## orthorhombic GaZn2Ag4 in Cmmm
PBEsol results
bulk modulus: 100 GPa

## orthorhombic Ir5Mo in Cmmm, at 16 GPa
HSE06 results
volume: 14 Å³/atom

## tetragonal Hf2Si in I4/mcm
r2SCAN results
formation energy: -0.8 eV/atom
expt.: formation enthalpy -190 kJ/mol (298 K)

## tetragonal In2CuSbSe2 in I-4m2, on the lattice of CuIn2AsSe2
LDA results
calculated band gap: 0.0 eV

## trigonal GaBiSO6 in P312
optB86b-vdW results
hole mass (harmonic mean over directions): 0.648 m_e

## trigonal Nb2Ta3VC3 in P3m1
PBEsol results
remark: without LO-TO splitting
highest zone-center phonon: 662 cm-1

## monoclinic InAl2GaAsBi3 in Pm
r2SCAN results
lowest optical phonon at the zone centre (negative if imaginary): 20.89 cm⁻¹

## orthorhombic ordered CdS0.2Te0.8 in Imm2
r2SCAN results
remark: without LO-TO splitting
highest zone-center phonon: 258 cm-1

## tetragonal Al2ZnCr in I-4m2, on the lattice of WZnAl2
HSE06 results
lowest optical phonon at the zone centre (negative if imaginary): 165.6 cm⁻¹

## orthorhombic ZnMgSiO4 in Imma
PBEsol results
remark: without LO-TO splitting
highest zone-center phonon: 770 cm-1

## MgTi2Sn in P4/mmm, on the lattice of MgSc2Sn
LDA results
remark: doubtful
magnetic moment: 0.0 μB/atom

## cubic In2Ni6N in Fm-3m
PBEsol results
longitudinal speed of sound in a polycrystal: 5.271 km/s
transverse speed of sound in a polycrystal: 2.510 km/s
elastic Debye temperature: 370.1 K

## RuCo3Al4 in P4/mmm
HSE06 results
formation energy: -0.6 eV/atom

## tetragonal ZnPt2Au in P4/mmm
r²SCAN+SOC results
calculated band gap: 0.0 eV

## monoclinic WZrSe2Te2 in P2/m
optB86b-vdW results
density of states within about 0.2 eV of the Fermi level: 0.577 states/eV per atom

## monoclinic GaInS2Se in Cm, +1.5% biaxial strain in the (001) plane
HSE06 results
longest distance from S to its first shell of neighbours: 2.524 Å
strain normal to the (001) plane: -1.131 %